First-principles data

W(110) surface with a 1/2 ML (2×1) oxygen overlayer in threefold sites, surface W atom (bonded to O and 10 W, and to N of the adsorbate; 1.0 Å below the adsorbate-free surface's top heavy atom; one of 2 alike) beside the adsorbed product of the step Ti(NMe2)4 → Ti(NMe2)3* + NMe2*, coverage 0.88 per nm² by r²SCAN+rVV10 (remark: the product may have lower forms) -> tungsten–oxygen bond length 2.19 Å, d_min(W–W) 2.61 Å, longest W–W bond 3.35 Å, distance from surface W to the bonded N atom of the adsorbate 2.34 Å